{"compound": "WGe2", "system": "thin (101)-oriented layer, ~12 Å thick", "method": "PBEsol", "work function Φ [eV]": 4.84}
{"compound": "trigonal Pt2AuZn7", "space_group": "P3m1", "system": "Al dopant on a Pt site (8-fold site), substitution level 1/6", "method": "r2SCAN+rVV10", "remark": "doubtful", "average DOS within approximately ±0.4 eV of the Fermi level [states/eV per atom]": 0.273}
{"compound": "tetragonal Sc2Mn2CSi2", "space_group": "I4/mmm", "system": "Nb dopant on a Sc site, substitution level 1/10", "method": "PBEsol", "energy of substitution [eV]": 0.45}
{"compound": "trigonal SnPt2Se6", "space_group": "P-31m", "system": "2D form, thickness of 2 layers", "method": "r2SCAN", "valence band maximum below the vacuum level [eV]": 5.88}
{"compound": "monoclinic Co2Pt2Ni3", "space_group": "C2/m", "method": "PET-OMat-S (machine-learned potential)", "V/N [Å^3/atom]": 12.3}
{"compound": "hexagonal Ru2Co", "space_group": "P-6m2", "system": "(11-20) surface, film 5.3 angstroms in thickness", "method": "PBEsol", "average DOS within approximately ±0.2 eV of the Fermi level [states/eV per atom]": 1.506, "near-E_F spin polarization [%]": -7.95, "maximum site-projected spin moment [Bohr magnetons]": 1.638}
{"compound": "CuAgV2O6", "space_group": "Immm", "method": "PET-MAD-S 1.6 (machine-learned potential)", "remark": "doubtful: the cell and its end members may not have kept one structure", "enthalpy of mixing ΔH_mix from the Im-3 end members CuVO3 and AgVO3 [meV per atom]": -14.97}
{"compound": "tetragonal Fe4AlSi3", "space_group": "P4/mmm", "system": "neutral Si vacancy defect (site 2 of 3), 32 atoms per supercell", "method": "r2SCAN", "average outward breathing displacement of the defect's nearest neighbours [Å]": 0.035, "maximum host-atom displacement [Å]": 0.058}
{"compound": "orthorhombic PdAu3", "space_group": "Pmm2", "system": "neutral Au vacancy defect (site 1 of 3), palladium-rich, 32 atoms/cell", "method": "optPBE-vdW", "remark": "doubtful: it includes the strain energy of another functional's geometry", "E_f [eV]": 0.28}
{"compound": "monoclinic KNaRu2O6", "space_group": "C2/c", "system": "(001) surface, film 3.4 angstroms in thickness", "method": "r2SCAN", "remark": "not the ground state; doubtful", "electron affinity χ [eV]": 3.51}
{"compound": "Cs4ZnAs2", "space_group": "R-3m", "system": "neutral Zn vacancy, 28-atom cell", "method": "HSE06", "computed widest DOS gap near the Fermi level E_F [eV]": 0.698, "computed highest occupied to lowest unoccupied eigenvalue gap [eV]": 0.660}
{"compound": "tetragonal LaY2Li3", "space_group": "P4/mmm", "method": "r2SCAN", "V/N [Å^3/atom]": 27.4}
{"compound": "tetragonal ScAuIn5", "space_group": "P4/mmm", "system": "neutral In-on-Au antisite defect, 28 atoms per supercell", "method": "HSE06", "average DOS within approximately ±0.4 eV of the Fermi level [states/eV per atom]": 0.369}
{"compound": "tetragonal BaNb5O8", "space_group": "P4/m", "system": "neutral Nb vacancy defect (4-fold site), 28-atom supercell, referenced to the pure elements", "method": "r2SCAN+D3(BJ)-ATM", "remark": "doubtful: it includes the strain energy of another functional's geometry", "E_f [eV]": 4.40}
{"compound": "tetragonal Rb2Hg2SnI4", "space_group": "I4/mmm", "system": "(101) surface, film 18.8 angstroms in thickness", "method": "HSE06", "γ_surf [J/m²]": 0.06}
{"compound": "tetragonal AuAsO4", "space_group": "I-4", "system": "(100) surface, film 6.0 angstroms in thickness", "method": "r2SCAN", "valence band maximum below the vacuum level [eV]": 7.96}